First-principles data

When NiMg₃Sc₄ (#123) is calculated with r2SCAN, the scandium 3d occupation number per atom is 2.0, the centre of gravity of the occupied Sc 3d states with respect to the Fermi energy is -1.34 eV, the nickel 3d occupation number per atom is 8.9 and the centre of gravity of the occupied Ni 3d states with respect to the Fermi energy is -2.19 eV.

We ran r2SCAN on tristrontium tetraphosphate (#2) and found that its phosphorus 3p occupation number per atom is 1.1, its occupied P 3p band centre relative to the VBM is -5.29 eV, its oxygen 2p occupation number per atom is 5.1 and its occupied O 2p band centre relative to the VBM is -2.64 eV.

When NiY₄Se₂S (#10) is calculated with r2SCAN, the sulfur 3p occupation number per atom is 4.7 and the centre of gravity of the occupied S 3p states with respect to the Fermi energy is -5.09 eV.

When Tl2TeI4Cl2 (C2/m) is calculated with r2SCAN+rVV10, the iodine 5p occupation number per atom is 5.2, the occupied I 5p band centre relative to the VBM is -1.42 eV, the chlorine 3p occupation number per atom is 5.4 and the occupied Cl 3p band centre relative to the VBM is -2.47 eV.

When C₄H₂Cl₂O₃ (#2) is calculated with r2SCAN+rVV10, the chlorine 3p occupation number per atom is 5.0 and the occupied Cl 3p band centre relative to the VBM is -3.04 eV.

When Ga₂Cu₂Sc₂La (#166) is calculated with r2SCAN, the lanthanum 5d occupation number per atom is 2.0, the centre of gravity of the occupied La 5d states with respect to the Fermi energy is -2.04 eV, the lanthanum 4f occupation number per atom is 0.2, the centre of gravity of the occupied La 4f states with respect to the Fermi energy is -1.28 eV, the scandium 3d occupation number per atom is 1.9 and the centre of gravity of the occupied Sc 3d states with respect to the Fermi energy is -1.65 eV.

When BiSn₄Sb (#47) is calculated with r2SCAN+rVV10, the bismuth 6p occupation number per atom is 3.0, the centre of gravity of the occupied Bi 6p states with respect to the Fermi energy is -3.10 eV, the antimony 5s occupation number per atom is 1.8, the centre of gravity of the occupied Sb 5s states with respect to the Fermi energy is -9.14 eV, the antimony 5p occupation number per atom is 3.1 and the centre of gravity of the occupied Sb 5p states with respect to the Fermi energy is -3.30 eV.

We ran r2SCAN on columbium (#2) and found that its niobium 4d occupation number per atom is 4.2 and its centre of gravity of the occupied Nb 4d states with respect to the Fermi energy is -1.87 eV.

We ran r2SCAN on Sc6SbS5 (C2/m) and found that its scandium 3d occupation number per atom is 1.9, its centre of gravity of the occupied Sc 3d states with respect to the Fermi energy is -3.42 eV, its antimony 5s occupation number per atom is 1.5, its centre of gravity of the occupied Sb 5s states with respect to the Fermi energy is -10.34 eV, its antimony 5p occupation number per atom is 4.1 and its centre of gravity of the occupied Sb 5p states with respect to the Fermi energy is -3.04 eV.

When BiIr₂Zr₂As (#6) is calculated with r2SCAN, the zirconium 4d occupation number per atom is 3.0, the occupied Zr 4d band centre relative to the VBM is -2.27 eV, the iridium 5d occupation number per atom is 8.1, the occupied Ir 5d band centre relative to the VBM is -2.76 eV, the bismuth 6s occupation number per atom is 1.6 and the occupied Bi 6s band centre relative to the VBM is -11.66 eV.

When Rh₂CaGeSi (#107) is calculated with r2SCAN, the rhodium 4d occupation number per atom is 8.5, the centre of gravity of the occupied Rh 4d states with respect to the Fermi energy is -3.19 eV, the germanium 4s occupation number per atom is 1.5, the centre of gravity of the occupied Ge 4s states with respect to the Fermi energy is -9.30 eV, the germanium 4p occupation number per atom is 3.0 and the centre of gravity of the occupied Ge 4p states with respect to the Fermi energy is -3.66 eV.

We ran r2SCAN on Sc₂Y₅La (#55) and found that its lanthanum 5d occupation number per atom is 2.7, its centre of gravity of the occupied La 5d states with respect to the Fermi energy is -1.02 eV, its lanthanum 4f occupation number per atom is 0.1, its centre of gravity of the occupied La 4f states with respect to the Fermi energy is -0.54 eV, its yttrium 4d occupation number per atom is 2.1 and its centre of gravity of the occupied Y 4d states with respect to the Fermi energy is -0.91 eV.

When Ba3Ni6V2O8(AsO4)4 (P1) is calculated with r2SCAN+U, the arsenic 4s occupation number per atom is 0.5, the occupied As 4s band centre relative to the VBM is -8.77 eV, the arsenic 4p occupation number per atom is 1.2, the occupied As 4p band centre relative to the VBM is -4.94 eV, the oxygen 2p occupation number per atom is 5.0 and the occupied O 2p band centre relative to the VBM is -2.63 eV.

When LaZrIr (P4/nmm) is calculated with r2SCAN, the iridium 5d occupation number per atom is 7.9 and the centre of gravity of the occupied Ir 5d states with respect to the Fermi energy is -2.97 eV.

We ran r2SCAN on Ir₃ZrCa₂ (#194) and found that its zirconium 4d occupation number per atom is 3.1, its centre of gravity of the occupied Zr 4d states with respect to the Fermi energy is -2.62 eV, its iridium 5d occupation number per atom is 8.2 and its centre of gravity of the occupied Ir 5d states with respect to the Fermi energy is -2.52 eV.

When VKRbSeS₂ (#12) is calculated with r2SCAN+rVV10, the selenium 4p occupation number per atom is 4.9, the occupied Se 4p band centre relative to the VBM is -2.22 eV, the sulfur 3p occupation number per atom is 4.8 and the occupied S 3p band centre relative to the VBM is -2.95 eV.

When NiPdAuIn (F-43m) is calculated with r2SCAN, the indium 5s occupation number per atom is 1.2, the centre of gravity of the occupied In 5s states with respect to the Fermi energy is -6.41 eV, the indium 5p occupation number per atom is 2.3 and the centre of gravity of the occupied In 5p states with respect to the Fermi energy is -3.80 eV.

We ran r2SCAN on RuBa₃N₃ (#63) and found that its barium 5p occupation number per atom is 5.9, its centre of gravity of the occupied Ba 5p states with respect to the Fermi energy is -13.77 eV, its ruthenium 4d occupation number per atom is 6.5, its centre of gravity of the occupied Ru 4d states with respect to the Fermi energy is -3.63 eV, its nitrogen 2p occupation number per atom is 4.3 and its centre of gravity of the occupied N 2p states with respect to the Fermi energy is -3.42 eV.

When MoMg₃O₆ (#148) is calculated with r2SCAN, the molybdenum 4d occupation number per atom is 3.3, the occupied Mo 4d band centre relative to the VBM is -4.38 eV, the oxygen 2p occupation number per atom is 5.1 and the occupied O 2p band centre relative to the VBM is -2.06 eV.

We ran r2SCAN+rVV10 on UCa₂Tl₂Se₆ (#12) and found that its selenium 4p occupation number per atom is 4.6 and its occupied Se 4p band centre relative to the VBM is -1.51 eV.

We ran r2SCAN+rVV10 on C₁₀H₆N₂O₂ (#2) and found that its nitrogen 2p occupation number per atom is 3.5 and its occupied N 2p band centre relative to the VBM is -3.26 eV.

When PaTlCsCl₆ (#163) is calculated with r2SCAN+rVV10, the protactinium 5f occupation number per atom is 1.8, the occupied Pa 5f band centre relative to the VBM is -1.60 eV, the chlorine 3p occupation number per atom is 5.4 and the occupied Cl 3p band centre relative to the VBM is -4.06 eV.

When RuNbCa (#129) is calculated with r2SCAN, the niobium 4d occupation number per atom is 4.3, the centre of gravity of the occupied Nb 4d states with respect to the Fermi energy is -2.48 eV, the ruthenium 4d occupation number per atom is 7.5 and the centre of gravity of the occupied Ru 4d states with respect to the Fermi energy is -2.51 eV.

When Bi₂SnZr₆ (#189) is calculated with r2SCAN, the zirconium 4d occupation number per atom is 3.2, the centre of gravity of the occupied Zr 4d states with respect to the Fermi energy is -1.85 eV, the tin 5s occupation number per atom is 1.3, the centre of gravity of the occupied Sn 5s states with respect to the Fermi energy is -8.45 eV, the tin 5p occupation number per atom is 3.0 and the centre of gravity of the occupied Sn 5p states with respect to the Fermi energy is -3.09 eV.

When C₁₈H₁₇F₃N₂ (#2) is calculated with r2SCAN+rVV10, the fluorine 2p occupation number per atom is 5.1 and the occupied F 2p band centre relative to the VBM is -6.47 eV.

We ran r2SCAN on RuBaTl₂F₈ (#10) and found that its ruthenium 4d occupation number per atom is 5.6, its occupied Ru 4d band centre relative to the VBM is -3.80 eV, its fluorine 2p occupation number per atom is 5.6 and its occupied F 2p band centre relative to the VBM is -4.27 eV.

We ran r2SCAN+U+rVV10 on V₂Tl₃Cl₉ (#8) and found that its thallium 6s occupation number per atom is 2.0, its occupied Tl 6s band centre relative to the VBM is -3.51 eV, its thallium 6p occupation number per atom is 0.7, its vanadium 3d occupation number per atom is 3.4, its occupied V 3d band centre relative to the VBM is -2.06 eV and its chlorine 3p occupation number per atom is 5.4.

When Ga₆Cu₄Ca (#187) is calculated with r2SCAN, the copper 3d occupation number per atom is 9.7, the centre of gravity of the occupied Cu 3d states with respect to the Fermi energy is -3.82 eV, the gallium 4s occupation number per atom is 1.2, the centre of gravity of the occupied Ga 4s states with respect to the Fermi energy is -6.39 eV, the gallium 4p occupation number per atom is 2.3 and the centre of gravity of the occupied Ga 4p states with respect to the Fermi energy is -3.99 eV.

When MgAg5Al2 (I4/mmm) is calculated with r2SCAN, the silver 4d occupation number per atom is 9.8, the centre of gravity of the occupied Ag 4d states with respect to the Fermi energy is -5.53 eV, the aluminum 3p occupation number per atom is 2.8 and the centre of gravity of the occupied Al 3p states with respect to the Fermi energy is -3.56 eV.

When NpLa₂Cs₃Se₆ (#12) is calculated with r2SCAN+rVV10, the cesium 5p occupation number per atom is 6.0, the occupied Cs 5p band centre relative to the VBM is -9.11 eV, the lanthanum 5d occupation number per atom is 1.7, the lanthanum 4f occupation number per atom is 0.2, the occupied La 4f band centre relative to the VBM is -1.79 eV and the neptunium 6d occupation number per atom is 1.8.

When VAuBaTe₃ (#11) is calculated with r2SCAN+rVV10, the barium 5p occupation number per atom is 6.0, the centre of gravity of the occupied Ba 5p states with respect to the Fermi energy is -13.59 eV, the gold 5d occupation number per atom is 9.7, the centre of gravity of the occupied Au 5d states with respect to the Fermi energy is -4.51 eV, the vanadium 3d occupation number per atom is 3.8 and the centre of gravity of the occupied V 3d states with respect to the Fermi energy is -1.21 eV.

When In₂CuNb (#123) is calculated with r2SCAN, the niobium 4d occupation number per atom is 4.7, the centre of gravity of the occupied Nb 4d states with respect to the Fermi energy is -2.16 eV, the copper 3d occupation number per atom is 9.7, the centre of gravity of the occupied Cu 3d states with respect to the Fermi energy is -3.14 eV, the indium 5s occupation number per atom is 1.0 and the centre of gravity of the occupied In 5s states with respect to the Fermi energy is -6.66 eV.